DFT results

Compound & Symmetry & Theory & MCIA on the iron (001) substrate for mismatch up to 2% [Å²] & Misfit strain for the best simple lattice match to Fe(001) [%] \\
\hline
CuCo2O4 & I4_1/amd, tetragonal & r²SCAN & 33 & 1.8 \\
Mn2PtTe & Cmme, orthorhombic & r²SCAN & 115 & 8.7 \\